crystal  space group  case  method  result
AuInO2  R-3m  (10-10) surface, 4.8 Å film  r2SCAN  surface energy σ 1.55 J m-2
TiNbGe2Si2  C2  -  PBEsol  electronic DOS in a window of about ±0.4 eV centered on the Fermi energy 0.305 states/eV per atom
HfSeTe  -  nanosheet  rSCAN  CBM depth below vacuum 4.81 eV
InBAl8As6Sb4  Pm  -  PET-OMAD-S (machine-learned potential)  Hill shear modulus 30.21 GPa; E_VRH 77.51 GPa; max. Γ phonon freq. (computed cell) 573.3 cm-1; ΔH_mix relative to BAl4As3Sb2 (R3m) and InAl4As3Sb2 (R3m) -17.01 meV per atom